DFT-LDA predicts that TiCrC2 (P4/mmm) (remark: not the ground state; doubtful) has an elastic stiffness coefficient c$_{44}$ of 190.2 GPa, a ν$_{VRH}$ of 0.237, a longitudinal sound velocity v$_{l}$ (polycrystalline) of 10.05 km s⁻¹, a speed of sound (shear waves, polycrystal) of 5.898 km s⁻¹ and a Θ$_{D}$ (elastic) of 943.8 K.